When BaAlP2O8 [P-3m1] is calculated with WC, the electronic density of states near the Fermi level (within about 0.4 eV) is 0.501 states/eV per atom. When Ti substituting for Y in Y2Fe3Si [P63/mmc] (1 in 12) is calculated with DFT-PBEsol (remark: doubtful), the electronic density of states near the Fermi level (within about 0.4 eV) is 0.843 states/eV per atom, the near-EF spin polarization is -18.66 %, the cell spin magnetic moment is 23.76 μ_B and the maximum spin magnetic moment on a single atom is 1.621 μ_B. We ran DFT-HSE06 on neutral antisite tin on the tellurium sublattice (SnTe) (site 4 of 4) in Zr₃SnTe₈ [P6₃mc, #186] (24-site supercell) and found that its electronic density of states near the Fermi level (within about 0.4 eV) is 0.282 states/eV per atom. We ran DFT-r2SCAN on EuZn₂Si₂ [Fmmm, #69] and found that its electronic density of states near the Fermi level (within about 0.4 eV) is 0.427 states/eV per atom, its near-EF spin polarization is 54.34 % and its maximum spin magnetic moment on a single atom is 6.482 μ_B. We ran rMS-RPBEl on MgNiIn [Pnma, #62] and found that its electronic density of states near the Fermi level (within about 0.4 eV) is 0.481 states/eV per atom. When Au substituting for Ni (next to 4 Co, 2 Fe, 2 Mn and 4 Ni) in MnFeCo2Ni4 [P-4m2] (1 in 16) is calculated with MS-B86bl, the electronic density of states near the Fermi level (within about 0.4 eV) is 0.715 states/eV per atom, the near-EF spin polarization is -34.19 %, the cell spin magnetic moment is 48.3 μ_B and the maximum spin magnetic moment on a single atom is 3.507 μ_B. We ran DFT-HSE06 on indium replacing nickel (InNi) in PdNiGe [P4/nmm, #129] (site fraction 1/8) and found that its electronic density of states near the Fermi level (within about 0.4 eV) is 0.317 states/eV per atom. When neutral antisite platinum on the aluminum sublattice (PtAl) in PtCuAl₂ [Fm-3m, #225] (32-site supercell) is calculated with DFT-PBEsol, the electronic density of states near the Fermi level (within about 0.4 eV) is 0.265 states/eV per atom. When PdS [P6₃/mmc, #194] is calculated with DFT (LDA), the electronic density of states near the Fermi level (within about 0.4 eV) is 0.572 states/eV per atom. When a neutral zirconium-site vacancy (VZr) (next to 3 Se and 3 Te) in HfZr₂Se₃Te₃ [P3m1, #156] (36-site supercell) is calculated with HSE12s, the electronic density of states near the Fermi level (within about 0.4 eV) is 0.157 states/eV per atom. When Ni₆CoPt [P-6m2, #187] is calculated with PBEsol+SOC, the electronic density of states near the Fermi level (within about 0.4 eV) is 1.524 states/eV per atom, the maximum spin magnetic moment on a single atom is 1.862 μ_B and the magnitude of the largest atomic orbital magnetic moment is 0.092 μ_B. When CaAu2Ge2 [Fmmm] is calculated with DFT-r2SCAN, the electronic density of states near the Fermi level (within about 0.4 eV) is 0.292 states/eV per atom. We ran DFT (LDA) on Mg₃Au₂In₃Ge [Cm, #8] and found that its electronic density of states near the Fermi level (within about 0.4 eV) is 0.340 states/eV per atom. We ran BEEF-vdW on YSc₂Hf₃N₆ [C2/m, #12] and found that its electronic density of states near the Fermi level (within about 0.4 eV) is 0.243 states/eV per atom. We ran DFT-r2SCAN on Ba₂AuAg₃Sn₄ [P-4m2, #115] and found that its electronic density of states near the Fermi level (within about 0.4 eV) is 0.463 states/eV per atom. We ran DFT-HSE06 on a neutral phosphorus-site vacancy (VP) in In₃PAs₂ [P-3m1, #164] (24-site supercell) and found that its electronic density of states near the Fermi level (within about 0.4 eV) is 0.301 states/eV per atom. When a neutral Si vacancy (site 1 of 3) in Ca2Rh3AlSi4 [P-4m2] (30-atom cell) is calculated with WC, the electronic density of states near the Fermi level (within about 0.4 eV) is 0.498 states/eV per atom. When the neutral hydrogen interstitial (Hᵢ) in NpB₂ [P6/mmm, #191] (24-site supercell) is calculated with PBEsol+SOC, the electronic density of states near the Fermi level (within about 0.4 eV) is 0.998 states/eV per atom, the cell spin magnetic moment is 1.376 μ_B, the maximum spin magnetic moment on a single atom is 1.661 μ_B and the magnitude of the largest atomic orbital magnetic moment is 0.962 μ_B. When the neutral nitrogen interstitial (Nᵢ) in BaPtPd₂ [C2/m, #12] (36-site supercell) is calculated with DFT-PBEsol, the electronic density of states near the Fermi level (within about 0.4 eV) is 0.610 states/eV per atom. We ran LDA+SOC on neutral antisite iron on the phosphorus sublattice (FeP) in YFe₂GeP [I4mm, #107] (25-site supercell) and found that its electronic density of states near the Fermi level (within about 0.4 eV) is 0.908 states/eV per atom, its cell spin magnetic moment is 3.83 μ_B, its maximum spin magnetic moment on a single atom is 1.576 μ_B and its magnitude of the largest atomic orbital magnetic moment is 0.036 μ_B. When Co substituting for Ir in Cr3Ir [Pm-3n] (25% Co) is calculated with r²SCAN+rVV10, the electronic density of states near the Fermi level (within about 0.4 eV) is 1.236 states/eV per atom. When Pd9Al2Bi [P4/mmm] is calculated with DFT-HSE06, the electronic density of states near the Fermi level (within about 0.4 eV) is 0.406 states/eV per atom. When tungsten replacing titanium (WTi) (site 1 of 2) in Ti₄TaNb₃Ru₈ [R-3m, #166] (25% W doping) is calculated with DFT-PBEsol, the electronic density of states near the Fermi level (within about 0.4 eV) is 0.767 states/eV per atom. When Sb substituting for Se (site 2 of 3) in TaWSSe3 [P-3m1] (1 in 18) is calculated with DFT-r2SCAN, the electronic density of states near the Fermi level (within about 0.4 eV) is 0.347 states/eV per atom. We ran DFT-PBEsol on Pd₄Hg₃ [Immm, #71] and found that its electronic density of states near the Fermi level (within about 0.4 eV) is 0.370 states/eV per atom, its G_VRH is 34.58 GPa, its E_VRH is 96.43 GPa, its highest zone-center phonon frequency of the computed cell is 185.2 cm^-1, its Poisson's ratio (Hill) is 0.394 and its longitudinal wave velocity of the polycrystalline aggregate is 3.675 km/s. We ran DFT-PBEsol on aluminum replacing silicon (AlSi) (site 1 of 4) in HfW₂TiSi₄ [Pm, #6] (site fraction 1/16) and found that its electronic density of states near the Fermi level (within about 0.4 eV) is 0.511 states/eV per atom. We ran DFT-r2SCAN on CoNi₃Cu₃ [R3m, #160] and found that its electronic density of states near the Fermi level (within about 0.4 eV) is 0.796 states/eV per atom, its near-EF spin polarization is -63.51 % and its maximum spin magnetic moment on a single atom is 1.946 μ_B. When a neutral Mg vacancy in MgCo6GaC2 [Fm-3m] (40-atom cell) is calculated with DFT-PBEsol, the electronic density of states near the Fermi level (within about 0.4 eV) is 0.919 states/eV per atom, the near-EF spin polarization is -19.93 %, the cell spin magnetic moment is 6.189 μ_B and the maximum spin magnetic moment on a single atom is 0.321 μ_B. When Pd7PtGe4Si4 [Cm] (far pair) is calculated with r²SCAN+D3(BJ), the electronic density of states near the Fermi level (within about 0.4 eV) is 0.249 states/eV per atom. When TiZr2TaSe8 [C2/m] is calculated with MS-PBEl, the electronic density of states near the Fermi level (within about 0.4 eV) is 0.345 states/eV per atom. When SrPt₄Ga₂ [P4₂/mnm, #136] is calculated with DFT-HSE06, the electronic density of states near the Fermi level (within about 0.4 eV) is 0.313 states/eV per atom. When manganese replacing ruthenium (MnRu) in Zr₃RuRh₂ [P4/mmm, #123] (site fraction 1/4) is calculated with HSEsol, the electronic density of states near the Fermi level (within about 0.4 eV) is 0.573 states/eV per atom.